DFT results

[DFT-PBEsol] LiLa2RuO6 [P21/c], neutral La-on-Ru antisite, 40-atom cell, from the pure elements (remark: not the ground state): formation energy = -0.5 eV
[DFT (LDA)] TiSn2PtS8 [P2/m, No. 10], neutral H interstitial, 24-atom cell, from the pure elements (remark: doubtful: it relaxed to a cell whose proportions differ from the given one's by over 8%): formation energy = -0.2 eV
[r2SCAN+rVV10] SnPt3S4Se4 [P3m1, No. 156], neutral Sn antisite on the Pt site (site 2 of 3), 36-atom cell, from the pure elements (remark: doubtful: it includes the strain energy of another functional's geometry): formation energy = 0.0 eV
[hybrid DFT (HSE06)] Sr3Ag8In3 [C2/m], neutral In vacancy (next to 4 Ag and 4 In), 28-atom cell, from the pure elements (remark: doubtful: it includes the strain energy of another functional's geometry): formation energy = 0.8 eV
[r2SCAN+D3(BJ)] Sn3PtS4Se4 [P1, No. 1], neutral vacant Se site (site 1 of 4), 24-atom cell, from the pure elements: formation energy = 1.7 eV
[hybrid DFT (HSE06)] LaRuCoB2 [I-4m2, No. 119], neutral La self-interstitial, 25-atom cell, from the pure elements (remark: doubtful: it includes the strain energy of another functional's geometry): formation energy = 4.4 eV
[rev-vdW-DF2] Pt2NiSi4 [R-3m, No. 166], neutral vacant Si site (9-fold site), 28-atom cell, from the pure elements (remark: doubtful: it includes the strain energy of another functional's geometry): formation energy = 1.7 eV
[DFT-PBEsol] HfTa5C6 [P4/mmm, No. 123], neutral vacant C site (site 2 of 4), 48-atom cell, from the pure elements: formation energy = 0.8 eV
[SevenNet-0 (machine-learned potential)] KSr2InBr6 [R3, No. 146], neutral K antisite on the Sr site (site 2 of 2), 30-atom cell, from the pure elements: formation energy = 1.8 eV
[DFT-PBEsol] ScV2Ga4 [I4/mmm, No. 139], neutral vanadium antisite on the Sc site, 28-atom cell, from the pure elements: formation energy = 1.9 eV
[DFT (r2SCAN)] MgNbRuAl [F-43m, No. 216], neutral Ru antisite on the Al site, 32-atom cell, from the pure elements: formation energy = 3.3 eV
[WC] SrBe2P2 [I4/mmm, No. 139], neutral vacant P site, 25-atom cell, from the pure elements (remark: doubtful: it includes the strain energy of another functional's geometry): formation energy = 3.1 eV
[r2SCAN+SOC] In3Au3PdSn2 [P3m1, No. 156], neutral vacant In site (4-fold site), 36-atom cell, from the pure elements (remark: doubtful: it includes the strain energy of another functional's geometry): formation energy = 0.8 eV
[hybrid DFT (HSE06)] Zr2Ta2WC5 [Cm, No. 8], neutral vacant Zr site (site 2 of 2), 30-atom cell, from the pure elements (remark: doubtful: it includes the strain energy of another functional's geometry): formation energy = 6.5 eV
[hybrid DFT (HSE06)] ordered Ba0.5Ca0.5PtGa [P-3m1, No. 164], neutral vacant Ca site, 24-atom cell, from the pure elements (remark: doubtful: it includes the strain energy of another functional's geometry): formation energy = 2.7 eV
[PET-OMat-S (machine-learned potential)] HfNi2Si3 [C2/m, No. 12], neutral C interstitial, 48-atom cell, from the pure elements: formation energy = 2.2 eV
[r2SCAN+D3(BJ)] ordered Sn0.375Si0.125Ge0.5 [Amm2, No. 38], neutral Ge antisite on the Sn site (next to 2 Ge and 2 Sn), 32-atom cell, from the pure elements: formation energy = -0.2 eV
[DFT (r2SCAN)] Nb14PtSn [Cmmm, No. 65], neutral Sn antisite on the Nb site (site 5 of 6), 32-atom cell, from the pure elements: formation energy = -0.2 eV
[PET-OMat-S (machine-learned potential)] In2Al2PSb3 [P-4m2], neutral Sb-on-P antisite, 32-atom cell, from the pure elements: formation energy = 0.2 eV
[DFT (r2SCAN)] Cd2Zn5S6Te [R3m], neutral Cd vacancy (site 2 of 2), 42-atom cell, from the pure elements: formation energy = 3.7 eV
[r2SCAN+rVV10] ordered WS0.5Se1.5 [Imm2, No. 44], neutral vacant Se site (site 3 of 3), 24-atom cell, from the pure elements: formation energy = 3.1 eV
[SevenNet-l3i5+D3(BJ) (machine-learned potential)] Cd3ZnS4 [Pm], neutral Cd vacancy (site 2 of 6), 32-atom cell, from the pure elements: formation energy = 3.2 eV
[hybrid DFT (HSE06)] Ca2Pd9Sb4 [P-3m1, No. 164], neutral vacant Ca site, 45-atom cell, from the pure elements (remark: doubtful: it includes the strain energy of another functional's geometry): formation energy = 2.5 eV
[DFT (r2SCAN)] NbWMo6 [P4/mmm], neutral W-on-Mo antisite (site 1 of 3), 32-atom cell, from the pure elements: formation energy = 0.0 eV